First-principles data

H-terminated Si(001)-(2×1), reaction SiCl2(g) + H* → SiHCl2* (insertion in a surface bond) at a surface Ge atom next to Si, 2.36 nm² surface cell by RPBE//r2SCAN+rVV10 (remark: not checked against measurements) -> E_ads of the unreacted molecule (negative = bound) 0.21 eV, energy of the product relative to the separated reactants -1.20 eV
H-covered InP(001)-2×2, reaction Mg(C5H5)2(g) + H* → MgC5H5* + C5H6(g) (exchange with a surface group; the molecule's C atom bonds to the surface group's H atom, and the rest of the molecule stays on the surface) at a surface P atom, one H adsorbed on each dimer, 1.39 nm² slab cell by r2SCAN+rVV10 (remark: not checked against measurements) -> E_ads of the unreacted molecule (negative = bound) -0.91 eV, reaction energy from separated reactants to separated products 0.15 eV, E_rxn with the gaseous product still adsorbed, relative to the separated reactants -0.36 eV, desorption energy of the volatile product 0.51 eV
amorphous Ta2O5 with 4.7 OH groups per square nanometer, reaction O-H* + AlEt3 → O-AlEt2* + C2H6 (first ligand exchange), 1.27 nm² surface cell by ωB97M-V//r2SCAN+rVV10 (remark: not checked against measurements; one patch of a glass that a learned potential made) -> E_ads of the unreacted molecule (negative = bound) -2.04 eV, reaction energy from separated reactants to separated products -3.34 eV, E(separated products, best site found) − E(separated reactants) -3.59 eV, E_rxn with the gaseous product still adsorbed, relative to the separated reactants -2.75 eV
amorphous SiO2 with 4.1 OH groups per square nanometer, reaction O-H* + SiMe3(NMe2) → O-SiMe2(NMe2)* + CH4 (first ligand exchange), 1.45 nm² surface cell by ωB97M-V//r2SCAN+rVV10 with a CCSD(T) cluster correction (remark: not checked against measurements; one patch of a glass that a learned potential made) -> E_ads of the unreacted molecule (negative = bound) -1.09 eV, reaction energy from separated reactants to separated products -1.92 eV, E_rxn with the gaseous product still adsorbed, relative to the separated reactants -2.14 eV, desorption energy of the volatile product 0.23 eV
hydrogen-terminated silicon (111) with one Si-H bond per top-layer atom, etch step (*Si)3SiCl + H2O(g) → (*Si)2SiCl(OH) + *SiH (H2O breaking the Si-Si back bond), 1.15 nm² surface cell by rev-vdW-DF2//r2SCAN+rVV10 (remark: not checked against measurements) -> adsorption energy ΔE_ads of the unreacted species (more negative = more strongly bound) -0.15 eV, E(product) − E(separated reactants) 0.12 eV
amorphous InGaZnO4 with 6.9 OH per nm², reaction OH* + N2H4 → NHNH2* + H2O (surface group's replacement), 1.16 nm² cell by rev-vdW-DF2//r2SCAN+rVV10 (remark: not checked against measurements; one patch of a glass that a learned potential made) -> binding energy of the reactant to the surface (negative if bound) -1.22 eV, reaction energy from separated reactants to separated products -0.20 eV, net energy change for adsorption plus surface reaction, starting from separated reactants and excluding product desorption -1.05 eV, energy of desorption of the volatile reaction product 0.85 eV
adsorbate-free Cu(111), reaction ZnEt2 → ZnEt* + Et* (dissociative adsorption), 0.88 nm² surface cell by RPBE//r2SCAN+rVV10 (remark: not checked against measurements) -> E_ads of the unreacted molecule (negative = bound) 0.46 eV, energy of the product relative to the separated reactants 0.12 eV
Ge(110) surface with H termination, reaction SiCl2(g) + H* → SiHCl2* (insertion in a surface bond) at a surface Ge atom, 1.36 nm² surface cell by rev-vdW-DF2//r2SCAN+rVV10 (remark: not checked against measurements) -> E_ads of the unreacted molecule (negative = bound) -0.59 eV, energy of the product relative to the separated reactants -1.77 eV
β-Si3N4(0001) with 6.0 OH and 6.0 NH per nm², etch step (*N)2(*NH)Si(OH) + H2O(g) → (*N)(*NH)Si(OH)2 + *NH (H2O breaking the Si-N back bond (to *N)), 1.50 nm² cell by r2SCAN+rVV10 (remark: not checked against measurements; the surface is metastable, as it has a lower form) -> adsorption energy ΔE_ads of the unreacted species (more negative = more strongly bound) -0.64 eV, E(product) − E(separated reactants) 0.49 eV, E(product) − E(separated reactants) at the best site found -0.04 eV
bare C54-TiSi2(001), etch step HCl(g) → Cl (on 1 Ti) + H (on 1 Si and 1 Ti) (HCl breaking its H-Cl bond), 1.57 nm² surface cell by RPBE//r2SCAN+rVV10 (remark: not checked against measurements; the surface is metastable, as it has a lower form) -> adsorption energy E_ads prior to reaction, with negative values for exothermic adsorption -0.09 eV, E(product) − E(separated reactants) -1.44 eV
bare Ru(0001), reaction Ta(NMe2)5 → Ta(NMe2)4* + NMe2* (dissociative adsorption), 1.01 nm² cell by r2SCAN+rVV10 (remark: not checked against measurements) -> E_ads of the unreacted molecule (negative = bound) -2.38 eV, E(product, best site found) − E(separated reactants) -3.79 eV
clean GaAs(001)-β2(2×4), reaction H2(g) → H* + H* (dissociative adsorption) at the two atoms of one dimer (bare As and bare As), the dimer is a top one, 2.55 nm² cell by rev-vdW-DF2//r2SCAN+rVV10 (remark: not checked against measurements) -> E_ads of the unreacted molecule (negative = bound) -0.06 eV, energy of the product relative to the separated reactants 1.03 eV
hydroxylated cubic bixbyite Y2O3(111) with 3.1 bridging OH groups per nm², reaction OH* + EtSH → SEt* + H2O (surface group's replacement), 1.94 nm² surface cell by RPBE//r2SCAN+rVV10 (remark: not checked against measurements) -> E_ads of the unreacted molecule (negative = bound) -0.08 eV
unpassivated, adsorbate-free Si(001) surface, 2×1, reaction AsH3(g) → AsH2* + H* (dissociative adsorption; AsH2 goes to the Si atom and H to the C atom) at the two atoms of one dimer (bare Si and bare C), 2.36 nm² surface cell by r2SCAN+rVV10 (remark: not checked against measurements) -> E_ads of the unreacted molecule (negative = bound) -0.73 eV, energy of the product relative to the separated reactants -2.59 eV
six-coordinate site of α-AlF3(01-12), ligand transfer F* + SiHCl(CH3)2 → Cl* + SiHF(CH3)2, which hands Cl to a top Al atom (originally bonded to 6 F), 1.92 nm² surface cell by rev-vdW-DF2//r2SCAN+rVV10 (remark: not checked against measurements) -> adsorption energy E_ads prior to reaction, with negative values for exothermic adsorption -0.93 eV, reaction energy from the separated reactants to the separated products -0.02 eV, energy change from the separated reactants to the products as adsorbed, desorption not included -1.35 eV, energy to desorb the gaseous product 1.34 eV
amorphous HfO2 with 6.7 OH groups per square nanometer, reaction O-Hf(NMe2)3* + H2O → O-Hf(NMe2)2(OH)* + HNMe2 (co-reactant's ligand exchange; following O-H* + Hf(NMe2)4 → O-Hf(NMe2)3* + HNMe2; the grafted Hf is bonded to one O and one OH of the surface), 1.19 nm² surface cell by r2SCAN+rVV10 (remark: not checked against measurements; one patch of a glass that a learned potential made) -> E_ads of the unreacted molecule (negative = bound) -0.87 eV, reaction energy from separated reactants to separated products -0.87 eV, E_rxn with the gaseous product still adsorbed, relative to the separated reactants -1.44 eV, desorption energy of the volatile product 0.57 eV